DFT results

compound  symmetry  case  functional  remark  result
the aqueous oxidation of the Ge-Si bond of GeH(GeH3)(SiH3)-SiH3 (a cluster model of SiGe) by HO2⁻  -  3 further explicit waters, etchant at 1 mol/L, multistep oxidation  ωB97M-V/C-PCM//B3LYP-D4  this method missed its lab check  complexation free energy at 25 °C (reactant complex minus separated reactants) 30.8 kJ/mol; Gibbs free energy of the first transition state (Si-O bond formation) relative to the separated reactants at 25 °C 29.3 kJ/mol; IM1 Gibbs energy minus the sum of the isolated reactant Gibbs energies (bond unbroken, T = 25 °C) -5.3 kJ/mol; free energy of INT2 (bond broken, no replacement group bound) with respect to the isolated reactants at 25 °C -4.9 kJ/mol; Gibbs energy of the third transition state relative to the separated reactants (Ge-O forms and O-O breaks, 25 °C) 34.4 kJ/mol; relative Gibbs energy of the post-reaction complex (25 °C, separated reactants as zero) -405.6 kJ/mol
polar orthorhombic ZrO2  -  B at the O position (BO), site 4a, local environment Zr: 4, O: 3, mean bond length at the site 2.35 Å  G0W0 from r2SCAN + r2SCAN relaxation energies  the host's gap may be too narrow; not converged with the cell's size; not checked against measurements  transition level (+3/+1) above E_v 3.90 eV
a-InGaZnO4 model prepared by cooling at 3 K/ps  -  Ga atom (bonded to 4 O; 3.51 Å from the defect) at an O vacancy (charge +2; the missing O was bonded to 2 In and 1 Zn; nearest metals In at 2.2 Å, Zn at 2.5 Å, Ga at 2.9 Å, In at 3.4 Å and Zn at 3.5 Å)  HSE06 on r2SCAN geometries  such values missed their lab check; a learned potential made the glass  C_Q (e²qQ/h) of ⁷¹Ga 24.5 MHz
Ta single atom + 2 V_S (adjacent, both top layer) in free-standing 1H-MoS2 monolayer  -  -  RPBE on r2SCAN+rVV10 geometries  not checked against measurements; from below, a trap on the path costs more to leave; leaving the opening costs more  energy barrier for penetration through the sheet from above, measured from the landing site 3.26 eV; crossing barrier from the lower face to the upper face, with the landed adatom as initial state 0.44 eV
ZnTe  F-43m  N on Te's site next to interstitial H, charge 0, C3v symmetry, local vibrational mode: the highest of 5, mainly a stretch of N-H  PBEsol at r2SCAN's lattice  -  harmonic vibrational frequency (64-site supercell, single k-point) 3275 1/cm
interstitial-type H defect near the interface of a monoclinic ZrO2(001) layer on non-crystalline SiO2  -  6.3 Å from interface 1 in a-SiO2, bonded to 1 O for q = +1 and to 1 Si for q = -1  HSE06 hybrid DFT  one site in one model; its depth differs with its charge; this method missed its lab check  Hubbard U of the defect level, U_eff, with q = 0 as the middle charge state -1.27 eV
bare W(110)  -  reaction [C2H3O2]* + HfCp2Cl2 → Cl* + [C2H3O2]Hf(C5H5)2Cl* (HfCp2Cl2 = dichlorobis(cyclopentadienyl)hafnium) at a full inhibitor layer of acetic acid (bound by AcOH → C2H3O2* + ½ H2; 7.4 per nm²), less one molecule per cell,, 1.48 nm² cell, gas at 10 Pa  transition-state theory on optB88-vdW//r2SCAN+rVV10  not checked against measurements; a structure isn't fully relaxed; an upper limit; from a constrained structure, not a true saddle; the final products' energy is unknown; the true top may be higher; with estimated vibrations  common logarithm of the net per-site reaction rate in s⁻¹ at 150 °C, competition from other reactions ignored -19.6; common logarithm of the net per-site reaction rate in s⁻¹ at 250 °C, competition from other reactions ignored -16.2; common logarithm of the net per-site reaction rate in s⁻¹ at 350 °C, competition from other reactions ignored -13.9
amorphous In-Ga oxide (In:Ga = 1:5)  -  hydroxyl's O at interstitial H (charge -1; with two electrons trapped on metals)  LAK ΔSCF on r2SCAN geometries  a learned potential made the glass; without the cell's charged background, about 0.2 eV higher per unit of positive charge; some sites include a lasting rearrangement of the glass; most sites are probably less stable than at charge +1  ΔE_B(O 1s) relative to the O average in the defect-free film (mean of 8 sites) 0.64 eV; shift in O 1s core-electron binding energy (ΔCEBE) from the O average of the film without defects, minimum of 8 sites 0.28 eV; O 1s core-level shift (CLS) from the mean O 1s BE of the defect-free film, maximum across 8 sites 1.46 eV
parallel bilayer of ZrSe2 on GaSe midway between AbbA BcA and AbbA CaB stacking  -  atomic planes listed from the bottom, A/B/C for anions, layers strained to share one in-plane unit cell  rev-vdW-DF2  not checked against measurements  potential step ΔV (upper minus lower vacuum) -75.7 mV
clean Si(001)-2×1  -  band of the rock of SiH3 bonded to Si (mixed with the antisymmetric Si-C stretch of C bonded to four Si; rock of SiH2 bonded to C and Si; the higher in wavenumber of 2 such; one mode per cell) at the reacting site after the step Si2H6(g) → Si2H5* + H* (at the two atoms of one dimer (bare Si and bare C)), 2.4 nm² cell  r2SCAN+rVV10  the product may have lower forms; less sure, as it couples to atoms that were held  share of the assigned vibration in the band 26 %
[MoO(OH)(H2O)4]²⁺(aq) ⇌ [MoO(OH)2(H2O)3]⁺(aq) + H⁺(aq)  -  -  ωB97M-V/SMD//B3LYP-D4 with 12 explicit outer waters  this method missed its lab check; the method's mean absolute error on like measurements is 1.6 log units  acidity constant pK_a at 25 °C 0.0; standard Gibbs free energy of reaction at 25 °C 0.1 kJ/mol
N2(ads) on clean Co(0001)  -  not dissociated, surface concentration 1.19E14 cm-2  r2SCAN+rVV10  this method missed its lab check  adsorption energy, negative when adsorption is favourable -0.59 eV
[Ru(C2H3O2)2(H2O)4]⁺(aq)  -  octahedral, doublet, ligand bound by 2 carboxyl O; ligand, in any protonation state: acetate  ωB97M-V/SMD//B3LYP-D4 with no outer waters  -  Wiberg bond index between Ru and the carboxyl O of the ligand 0.51; smallest WBI between Ru and a coordinated water molecule 0.30; maximum Ru–OH₂ Wiberg bond index 0.38
the gas-phase dissociative electron attachment e⁻ + AsH2(NHtBu) → AsH(NHtBu)⁻ + H  -  -  CCSD(T)//ωB97X-D3(BJ)  not checked against measurements  thermodynamic energy threshold E_thr at 0 K 1.92 eV
a-InGaZnO (In:Ga:Zn = 2:1:1)  -  O atom (of a hydroxyl; neighbours Zn at 2.05 Å (which has 4 O), In at 2.23 Å (6 O), In at 2.25 Å (6 O); H at 0.979 Å; 0.98 Å from the defect) at interstitial H (charge -1; as a hydroxyl; nearest metals In at 2.6 Å, Zn at 2.6 Å, In at 2.6 Å, In at 2.6 Å and Zn at 2.7 Å)  HSE06 on r2SCAN geometries  such values missed their lab check; a learned potential made the glass; it may ionize in a larger cell; metals trap two of the electrons, and in HSE06 such forms are almost never as stable as charge +1  ¹⁷O C_Q -5.67 MHz; quadrupole asymmetry parameter η 0.38
Ruddlesden-Popper Ca3Hf2O7  -  stress-free, space group Cmc21, the ideal Ruddlesden-Popper cell's axes a ≤ b, single domain at 0 K and fixed strain  DFT (PBEsol)  not checked against measurements  dielectric constant along b between fields of ±1 MV/cm 23.0; induced dipole moment per unit volume along b at 1 MV/cm (dielectrically stiffer sense) 1.93 μC/cm²; volumetric capacitive energy density at 1 MV cm⁻¹ along b, for the field sign giving the smaller induced polarization 0.97 J/cm³; P(1 MV/cm) − P(0) along the softer sense of b 1.96 μC/cm²; b-axis energy storage density (ESD) at 1 MV/cm in the softer sense 0.98 J/cm³